When monoclinic As₄Ga₆NP in No. 8 is calculated with PBE, the energy of mixing from Ga3PAs2 and Ga3NAs2 in the Cm structure is 15.96 meV/atom.